First-principles data

- 2H-WSe2 (space group P63/mmc): Boltzmann equation in r2SCAN+rVV10 coherence fraction κ_C/(κ_P + κ_C) at 300 K from r2SCAN BTE calculations 0.00 %, κ_ph anisotropy ratio (max/min, 300 K, r2SCAN-BTE) 21.11, minimum over directions of the lattice thermal conductivity κ_l at 300 K from r2SCAN Boltzmann transport 2.72 W/m·K, mean fractional phonon linewidth at T = 300 K from r²SCAN Boltzmann transport calculations 0.20 %, direction-averaged lattice thermal conductivity κ_L at 300 K from dispersion-corrected r2SCAN 39.24 W/m·K [expt.: thermal conductivity = 2 W/(m K) (along c, bulk)]
- gadolinium pyrosilicate (Gd₂Si₂O₇) (space group P2₁/c): Boltzmann equation in r2SCAN coherence fraction κ_C/(κ_P + κ_C) at 300 K from r2SCAN BTE calculations 14.78 %, mean fractional phonon linewidth at T = 300 K from r²SCAN Boltzmann transport calculations 1.84 %
- BeB₂O₄ (space group Cc): Boltzmann equation in r2SCAN coherence fraction κ_C/(κ_P + κ_C) at 300 K from r2SCAN BTE calculations 0.60 %, κ_ph anisotropy ratio (max/min, 300 K, r2SCAN-BTE) 1.26, minimum over directions of the lattice thermal conductivity κ_l at 300 K from r2SCAN Boltzmann transport 77.41 W/m·K, mean fractional phonon linewidth at T = 300 K from r²SCAN Boltzmann transport calculations 0.25 %, average κ_L at 300 K (BTE, r2SCAN) 85.19 W/m·K
- Cu₂BeSnTe₄ (space group I4̄): Boltzmann equation in r2SCAN+rVV10 coherence fraction κ_C/(κ_P + κ_C) at 300 K from r2SCAN BTE calculations 0.58 %, κ_ph anisotropy ratio (max/min, 300 K, r2SCAN-BTE) 1.17, minimum over directions of the lattice thermal conductivity κ_l at 300 K from r2SCAN Boltzmann transport 8.34 W/m·K, mean fractional phonon linewidth at T = 300 K from r²SCAN Boltzmann transport calculations 1.04 %, direction-averaged lattice thermal conductivity κ_L at 300 K from dispersion-corrected r2SCAN 9.31 W/m·K
- ordered Ga₀.₂Al₀.₈P (space group Imm2): Boltzmann equation in r2SCAN+rVV10 coherence fraction κ_C/(κ_P + κ_C) at 300 K from r2SCAN BTE calculations 0.60 %, κ_ph anisotropy ratio (max/min, 300 K, r2SCAN-BTE) 1.66, minimum over directions of the lattice thermal conductivity κ_l at 300 K from r2SCAN Boltzmann transport 33.41 W/m·K, mean fractional phonon linewidth at T = 300 K from r²SCAN Boltzmann transport calculations 0.37 %, average κ_L at 300 K (BTE, r2SCAN) 43.78 W/m·K, average lattice thermal conductivity at 300 K for a grain size of 20 nm (r2SCAN+rVV10) 6.8 W/m·K
- OsAsS (space group P21): Boltzmann equation in r2SCAN+rVV10 coherence fraction κ_C/(κ_P + κ_C) at 300 K from r2SCAN BTE calculations 0.18 %, κ_ph anisotropy ratio (max/min, 300 K, r2SCAN-BTE) 1.13, minimum over directions of the lattice thermal conductivity κ_l at 300 K from r2SCAN Boltzmann transport 34.19 W/m·K, mean fractional phonon linewidth at T = 300 K from r²SCAN Boltzmann transport calculations 0.25 %, direction-averaged lattice thermal conductivity κ_L at 300 K from dispersion-corrected r2SCAN 36.3 W/m·K
- ScSbO₄ (space group P2/c): Boltzmann equation in r2SCAN coherence fraction κ_C/(κ_P + κ_C) at 300 K from r2SCAN BTE calculations 2.07 %, κ_ph anisotropy ratio (max/min, 300 K, r2SCAN-BTE) 1.24, minimum over directions of the lattice thermal conductivity κ_l at 300 K from r2SCAN Boltzmann transport 14.56 W/m·K, mean fractional phonon linewidth at T = 300 K from r²SCAN Boltzmann transport calculations 1.01 %, average κ_L at 300 K (BTE, r2SCAN) 15.87 W/m·K
- BiTa7O19 (space group P-6c2): Boltzmann equation in r2SCAN coherence fraction κ_C/(κ_P + κ_C) at 300 K from r2SCAN BTE calculations 50.54 %, mean fractional phonon linewidth ⟨Γ/ω⟩ at T = 300 K from r²SCAN 6.8 %
- Ca6N2Te3 (space group R-3c): Boltzmann equation in r2SCAN+rVV10 coherence fraction κ_C/(κ_P + κ_C) at 300 K from r2SCAN BTE calculations 10.02 %, κ_ph anisotropy ratio (max/min, 300 K, r2SCAN-BTE) 1.53, minimum over directions of the lattice thermal conductivity κ_l at 300 K from r2SCAN Boltzmann transport 2.21 W/m·K, mean fractional phonon linewidth at T = 300 K from r²SCAN Boltzmann transport calculations 2.76 %, direction-averaged lattice thermal conductivity κ_L at 300 K from dispersion-corrected r2SCAN 2.6 W/m·K